First-principles data

Q: What does LAK on r2SCAN geometries give for an In atom (bonded to 6 O; 3.23 Å from the defect) at an O vacancy holding one H (charge -1; as H on metal; the missing O was bonded to 1 In and 2 Ga; nearest metals Ga at 1.6 Å, In at 1.6 Å, Ga at 2.2 Å, In at 3.1 Å and Ga at 3.6 Å) in InGaZnO$_{4}$ quenched into the amorphous state at 3 K ps⁻¹ (remark: such values missed their lab check, which had only other elements; a learned potential made the glass; metals trap two of the electrons, and in HSE06 such forms are almost never as stable as charge +1)?
A: The quadrupole coupling C_Q of ¹¹⁵In is -256 MHz.

Task: estimate the DFT-r2SCAN result for an In atom (bonded to 6 O; 3.76 Å from the defect) at interstitial H (charge -1; as H on metal; nearest metals In at 1.9 Å, In at 2.0 Å, In at 2.9 Å, In at 3.1 Å and In at 3.1 Å) in amorphous-phase In$_{2}$O$_{3}$ (remark: such values missed their lab check, which had only other elements; a learned potential made the glass; usually not the lowest form at this charge).
Answer: quadrupole coupling C_Q of ¹¹⁵In 185 MHz and field-gradient asymmetry η 0.38

Task: estimate the HSE06 on r2SCAN geometries result for an In atom (bonded to 6 O; 2.54 Å from the defect) at interstitial H (charge +1; as a hydroxyl; nearest metals Ga at 2.4 Å, In at 2.5 Å, Ga at 2.7 Å, Ga at 2.8 Å and In at 3.2 Å) in amorphous indium gallium zinc oxide with an atomic ratio of In:Ga:Zn = 2:2:1 (remark: such values missed their lab check, which had only other elements; a learned potential made the glass).
Answer: quadrupole coupling C_Q of ¹¹⁵In -304 MHz

Task: estimate the HSE06 on r2SCAN geometries result for an In atom (bonded to 5 O and 1 H; to 6 O without the defect; 2.34 Å from the defect) at an O vacancy holding one H (charge +1; as H on metal; the missing O was bonded to 4 In; nearest metals In at 2.0 Å, In at 2.3 Å, In at 2.4 Å, In at 2.4 Å and In at 3.4 Å) in amorphous In-Ga-Zn oxide (In:Ga:Zn = 3:1:2) (remark: such values missed their lab check, which had only other elements; a learned potential made the glass; the structure isn't a minimum in HSE06; includes a lasting rearrangement of the glass).
Answer: quadrupole coupling C_Q of ¹¹⁵In 160 MHz

Q: What does HSE06 on r2SCAN geometries give for an In atom (bonded to 5 O; to 6 O without the defect; 3.96 Å from the defect) at an O vacancy (charge 0; the missing O was bonded to 1 In and 2 Ga; nearest metals Ga at 1.5 Å, In at 1.7 Å, Ga at 2.9 Å, In at 3.0 Å and Zn at 3.2 Å) in amorphous indium gallium zinc oxide with an atomic ratio of In:Ga:Zn = 4:2:3 (remark: such values missed their lab check, which had only other elements; a learned potential made the glass)?
A: The quadrupole coupling C_Q of ¹¹⁵In is -303 MHz.

Task: estimate the DFT-r2SCAN result for an In atom (bonded to 5 O; to 6 O without the defect; 2.31 Å from the defect) at an O vacancy (charge 0; the missing O was bonded to 3 In; nearest metals In at 1.7 Å, In at 1.9 Å, In at 2.3 Å, In at 3.1 Å and Ga at 3.3 Å) in amorphous In-Ga-Zn oxide (In:Ga:Zn = 2:1:1) (remark: such values missed their lab check, which had only other elements; a learned potential made the glass).
Answer: quadrupole coupling C_Q of ¹¹⁵In 179 MHz and field-gradient asymmetry η 0.33

Task: estimate the LAK on r2SCAN geometries result for an In atom (bonded to 6 O; 3.52 Å from the defect) at an O vacancy holding one H (charge +1; as H on metal; the missing O was bonded to 2 In and 2 Zn; nearest metals In at 1.9 Å, Zn at 2.5 Å, In at 2.6 Å, Zn at 3.0 Å and Zn at 3.4 Å) in amorphous indium gallium zinc oxide with an atomic ratio of In:Ga:Zn = 1:1:2 (remark: such values missed their lab check, which had only other elements; a learned potential made the glass; the sign means little, as η is near 1).
Answer: quadrupole coupling C_Q of ¹¹⁵In -182 MHz

Q: What does LAK on r2SCAN geometries give for an In atom (bonded to 5 O; 1.81 Å from the defect) at an O vacancy (charge +2; the missing O was bonded to 4 In; nearest metals In at 1.8 Å, In at 2.3 Å, In at 2.7 Å, In at 2.7 Å and In at 3.4 Å) in amorphous In-Zn oxide (In:Zn = 1:1) (remark: such values missed their lab check, which had only other elements; a learned potential made the glass; the structure isn't a minimum in HSE06; includes a lasting rearrangement of the glass)?
A: The quadrupole coupling C_Q of ¹¹⁵In is -306 MHz.

Q: What does LAK on r2SCAN geometries give for an In atom (bonded to 5 O; to 6 O without the defect; 3.76 Å from the defect) at an O vacancy (charge +2; the missing O was bonded to 1 Ga and 2 Zn; nearest metals Zn at 2.4 Å, Ga at 2.5 Å, Zn at 2.7 Å, Zn at 3.0 Å and Zn at 3.4 Å) in amorphous indium gallium zinc oxide with an atomic ratio of In:Ga:Zn = 5:1:3 (remark: such values missed their lab check, which had only other elements; a learned potential made the glass; includes a lasting rearrangement of the glass)?
A: The quadrupole coupling C_Q of ¹¹⁵In is 312 MHz.

Task: estimate the LAK on r2SCAN geometries result for an In atom (bonded to 5 O at 2.03 to 2.56 Å) in amorphous indium gallium zinc oxide with an atomic ratio of In:Ga:Zn = 3:1:1 (quenched structure 2, no defects) (remark: such values missed their lab check, which had only other elements; a learned potential made the glass).
Answer: quadrupole coupling C_Q of ¹¹⁵In -268 MHz

Task: estimate the DFT-r2SCAN result for an In atom (bonded to 6 O at 2.12 to 2.41 Å) in amorphous In-Ga-Zn oxide (In:Ga:Zn = 10:1:1) (defect-free, quenched sample 3) (remark: such values missed their lab check, which had only other elements; a learned potential made the glass).
Answer: quadrupole coupling C_Q of ¹¹⁵In -227 MHz and field-gradient asymmetry η 0.59

Task: estimate the HSE06 on r2SCAN geometries result for an In atom (bonded to 5 O at 2.01 to 2.26 Å) in amorphous In-Zn oxide (In:Zn = 2:1) (defect-free, quenched sample 2) (remark: such values missed their lab check, which had only other elements; a learned potential made the glass; the sign means little, as η is near 1).
Answer: quadrupole coupling C_Q of ¹¹⁵In -289 MHz

Q: What does LAK on r2SCAN geometries give for an In atom (bonded to 4 O and 2 H; to 5 O without the defect; 1.91 Å from the defect) at an O vacancy holding two H (charge 0; as two H on metals; the missing O was bonded to 3 In; nearest metals In at 1.9 Å, In at 2.1 Å, In at 2.1 Å, In at 3.7 Å and In at 3.7 Å) in amorphous In-Ga oxide (In:Ga = 3:1) (remark: such values missed their lab check, which had only other elements; a learned potential made the glass)?
A: The quadrupole coupling C_Q of ¹¹⁵In is -275 MHz.

Task: estimate the HSE06 on r2SCAN geometries result for an In atom (bonded to 6 O; 2.55 Å from the defect) at interstitial H (charge -1; as a hydroxyl; nearest metals Zn at 2.1 Å, In at 2.5 Å, In at 2.5 Å, In at 2.6 Å and In at 3.2 Å) in amorphous In-Zn-O with In:Zn = 5:1 (remark: such values missed their lab check, which had only other elements; a learned potential made the glass; it may ionize in a larger cell; metals trap two of the electrons, and in HSE06 such forms are almost never as stable as charge +1).
Answer: quadrupole coupling C_Q of ¹¹⁵In 332 MHz

Task: estimate the DFT-r2SCAN result for an In atom (bonded to 5 O; 3.69 Å from the defect) at interstitial H (charge -1; as H on metal; nearest metals Zn at 1.6 Å, Ga at 2.2 Å, Zn at 2.7 Å, Ga at 2.9 Å and In at 3.0 Å) in amorphous indium gallium zinc oxide with an atomic ratio of In:Ga:Zn = 1:3:2 (remark: such values missed their lab check, which had only other elements; a learned potential made the glass; usually not the lowest form at this charge).
Answer: quadrupole coupling C_Q of ¹¹⁵In 240 MHz and field-gradient asymmetry η 0.51